Q: What does r2SCAN with spin-orbit coupling in second variation give for KFe3O6 (C2/m)?
A: The magnetic anisotropy energy density K calculated with the r²SCAN functional is 0.01 MJ/m³, the E_MCA per magnetic atom from r2SCAN is 0.003 meV and the r2SCAN orbital moment on the atom with the largest magnetic moment is 0.013 μ_B.

Task: estimate the r2SCAN with spin-orbit coupling in second variation result for γ-sodium ferrite.
Answer: magnetic anisotropy energy density K calculated with the r²SCAN functional 0.00 MJ/m³, E_MCA per magnetic atom from r2SCAN 0.000 meV and r2SCAN orbital moment on the atom with the largest magnetic moment 0.012 μ_B

Task: estimate the r2SCAN with spin-orbit coupling in second variation result for FeCrF6 (R-3, rhombohedral).
Answer: magnetic anisotropy energy density K calculated with the r²SCAN functional -0.12 MJ/m³, E_MCA per magnetic atom from r2SCAN -0.036 meV and r2SCAN orbital moment on the atom with the largest magnetic moment 0.012 μ_B

Task: estimate the r2SCAN with spin-orbit coupling in second variation result for Fe2NiPtN (P4/mmm, tetragonal).
Answer: magnetic anisotropy energy density K calculated with the r²SCAN functional 4.34 MJ/m³, E_MCA per magnetic atom from r2SCAN 0.769 meV and r2SCAN orbital moment on the atom with the largest magnetic moment 0.043 μ_B

Q: What does r2SCAN with spin-orbit coupling in second variation give for MnReI2Cl4 (C2)?
A: The magnetic anisotropy energy density K calculated with the r²SCAN functional is 1.62 MJ/m³, the E_MCA per magnetic atom from r2SCAN is 1.228 meV and the r2SCAN orbital moment on the atom with the largest magnetic moment is 0.005 μ_B.

Task: estimate the r2SCAN with spin-orbit coupling in second variation result for Ba3FeO4 (P63/m, hexagonal).
Answer: magnetic anisotropy energy density K calculated with the r²SCAN functional -0.74 MJ/m³, E_MCA per magnetic atom from r2SCAN -0.724 meV and r2SCAN orbital moment on the atom with the largest magnetic moment 0.035 μ_B

Q: What does r2SCAN with spin-orbit coupling in second variation give for Ir2MnSb (I4/mmm, tetragonal)?
A: The magnetic anisotropy energy density K calculated with the r²SCAN functional is -1.62 MJ/m³, the E_MCA per magnetic atom from r2SCAN is -0.628 meV and the r2SCAN orbital moment on the atom with the largest magnetic moment is 0.033 μ_B.

Task: estimate the r2SCAN with spin-orbit coupling in second variation result for LiCuFe2Te4 (I-42m).
Answer: magnetic anisotropy energy density K calculated with the r²SCAN functional -0.38 MJ/m³, E_MCA per magnetic atom from r2SCAN -0.259 meV and r2SCAN orbital moment on the atom with the largest magnetic moment 0.114 μ_B

Q: What does r2SCAN with spin-orbit coupling in second variation give for KCoFe3O7 (P3, trigonal)?
A: The magnetic anisotropy energy density K calculated with the r²SCAN functional is 0.17 MJ/m³, the E_MCA per magnetic atom from r2SCAN is 0.043 meV and the r2SCAN orbital moment on the atom with the largest magnetic moment is 0.013 μ_B.